Al2CaSe4 [Cccm]
functional: r2SCAN meta-GGA
average volume per atom: 25.4 A^3/atom

Ag2MgSe2 [P-42m]
functional: HSE06 hybrid DFT
calculated lowest direct bandgap: 1.23 eV